{"compound": "Ti", "space_group": "P63/mmc", "system": "Pb on Ti's site at the top of the slip by 1/3[-12-10] on (10-10)", "method": "DFT (r2SCAN)", "remark": "this method probably overstates the magnetism", "magnetic moment of Pb at the site nearest the fault plane [Bohr magnetons]": 0.02, "magnetic moment of the lead atom at a site remote from the fault plane [Bohr magnetons]": 0.00}